the product complex of the gas-phase silylation Cu(iPr-amd) + Si2Cl6 → Cu(SiCl3) + SiCl3N(C(CH3)(NCH(CH3)2))(CH(CH3)2), singlet; iPr-amd: N,N'-diisopropylacetamidinate by ωB97X-D3(BJ) => distance between the Cu and N atoms whose bond is broken in the reaction 3.02 angstrom, Mayer bond order for the copper–nitrogen bond that undergoes cleavage in the reaction 0.00, scissile Si–Si bond distance 4.48 angstrom, Mayer bond index of the scissile Si–Si bond 0.00, Cu-Si bond distance (bond that forms during the reaction) 2.24 angstrom, Cu-Si MBO (bond formed on reaction) 0.99